formula	case	method	remark	distance from the vacancy to the nearest Ru atom after relaxation [angstrom]	distance from the vacancy to the nearest N atom after relaxation [angstrom]	distance from the vacancy to the nearest Al atom after relaxation [angstrom]
shorted metal-insulator-metal capacitor with RuAl(110) electrodes and a wurtzite AlN(0001) dielectric	8 cation planes thick, CsCl-type RuAl strained to fit the film, abrupt single-domain model, polarized from bottom to top, with one N vacancy in the outermost layer at the bottom interface, one per 83 Å², neutral cell	r²SCAN+rVV10	not checked against measurements; the electrode is strained by up to 6.2%; an electrode reconstructed	1.70	2.88	1.72